Simulation summary

(210) TiIn$_{31}$P$_{32}$ surface (P$\bar{4}$3m) / r²SCAN+rVV10 / specific surface energy: 1.13 J/m^2
WPd3 (P63/mmc), (0001) surface / DFT-r2SCAN / electron work function: 5.04 eV
ZnNi$_{4}$O$_{5}$ (C2/m) / r²SCAN+U / heat of formation: -1.30 eV per atom
Mn3AlI7 (R-3), (0001) surface / r²SCAN+U+rVV10 / specific surface energy: 0.08 J/m^2
KScMo$_{12}$S$_{26}$ (P$\bar{6}$) / DFT-r2SCAN / atomic volume: 24.2 Å^3/atom
Ba$_{7}$Cu$_{4}$HgIr$_{4}$O$_{24}$ (P2) / r²SCAN+U / D$_{calc}$: 8.03 g cm⁻³
CuGeSi$_{3}$As$_{3}$ (Pmn2$_{1}$) / DFT-HSE06 / calculated minimum direct band gap: 0.97 eV / calculated electronic band gap E$_{g}$ with SOC included: 0.57 eV
LiZr$_{2}$TaC$_{2}$S$_{2}$ (P6$_{3}$mc) / DFT-r2SCAN / heat of formation: -1.31 eV per atom
Ca3Pd15Bi2 (P4/mmm), interstitial H / DFT-r2SCAN / binding energy of a single interstitial H atom: 0.55 eV / volume occupied by a single inserted H atom: 3.4 Å^3 / change in total magnetic moment of the cell on adding one H atom: 0.00 Bohr magnetons
LiGa$_{2}$Al$_{3}$O$_{8}$ (P4$_{3}$32) / DFT-r2SCAN / bulk elastic modulus: 207 GPa
NiPd3Si4 (Pm), neutral Pd vacancy, Pd-rich / DFT-r2SCAN / E$_{f}$: 1.98 eV
RbOs(PO4)2 (C2/m) / DFT-r2SCAN / magnetic moment: 0.00 μB/atom
(010) LiDyOF$_{2}$ surface (Cmcm) / DFT-r2SCAN (remark: 4f levels left out) / ionization potential: 4.90 eV
Ni5AlSi (P4/mmm), (101) surface / DFT-r2SCAN / electron work function: 4.43 eV
Pd$_{8}$Zr$_{12}$N$_{9}$ (R$\bar{3}$) / DFT-r2SCAN / heat of formation: -1.37 eV per atom
(001) Pd$_{4}$Al surface (I4/m) / DFT-r2SCAN / specific surface energy: 1.70 J/m^2
Zr (P6$_{3}$/mmc) / DFT-r2SCAN / rigidity modulus: 28 GPa / Young's modulus E: 75 GPa [observed: Zr (hcp, P63/mmc): Young's modulus 98 GPa; Zr (α (hcp), P63/mmc): shear modulus 36 GPa]
(10$\bar{1}$4) CoNi$_{2}$ surface (R$\bar{3}$m) / DFT-r2SCAN / electron work function: 4.91 eV
ordered BeSe$_{0.75}$S$_{0.25}$ (P6$_{3}$mc), As$_{Se}$ center / the study of a defect (r²SCAN, against HSE06's band edges, with one trapped carrier's self-interaction removed) / defect formation energy E$_{f}$ (E$_{F}$ at midgap, most favorable chemical potentials): 0.20 eV
KTi4O4N2(001) slab (P2_1/m), slab: large / BEEF-vdW, on RPBE's structures / CO adsorption energy (BEEF-vdW): -0.33 eV
LiAl$_{5}$Sb$_{5}$I (Pmn2$_{1}$) / HSEsol / heat of formation: -0.40 eV per atom
Zn2Ge2AsP3 (C2) / DFT-r2SCAN / clamped-ion permittivity ε$_{∞}$ computed with the r2SCAN functional: 11.15
CsRbNi$_{18}$In$_{16}$Sb$_{4}$ (R3m) / r²SCAN+rVV10 / D$_{calc}$: 7.89 g cm⁻³ / E$_{compound}$ − E$_{competing}$ phases: 32 meV atom⁻¹ / energy of cohesion: 3.83 eV per atom / DOS at E$_{F}$: 0.43 per eV per atom
CuAlSe2 (Pmc21) / DFT-r2SCAN / clamped-ion permittivity ε$_{∞}$ computed with the r2SCAN functional: 6.84 [observed: CuAlSe2 (I-42d): electronic permittivity 6.3 (298 K, from refractive index squared)]